Simulation summary

1. a 4-atom Pt cluster on TiN(111), with a full layer of NH in the places of the next N, lowest form found, unreacted with the surface: PBEsol (remark: the same calculation in r2SCAN+rVV10 missed its lab check; rests on an intact structure that is metastable against reacting with the surface; an idealized termination) energy gain per atom on clustering of isolated adatoms (positive if clustering is favorable) 1.45 eV, E_(N−1) + E_1 − E_N (adsorbed clusters and isolated adatom) 2.39 eV, formation energy per atom relative to the bulk metal 2.31 eV, splitting energy into 2-atom + 2-atom adsorbed clusters 3.16 eV
2. 2-atom bismuth nucleus on the clean AlN(101̄0) surface, lowest form found, unreacted with the surface: r2SCAN+rVV10 (remark: this method missed its lab check) energy gain per atom on clustering of isolated adatoms (positive if clustering is favorable) 0.64 eV, E_(N−1) + E_1 − E_N (adsorbed clusters and isolated adatom) 1.29 eV, binding energy per atom relative to free atoms (positive = bound) 2.67 eV